According to DFT (r2SCAN), Hg$_{3}$Cd$_{2}$S$_{3}$Se$_{2}$ [Imm2] has an energy of formation of -0.5 eV/atom.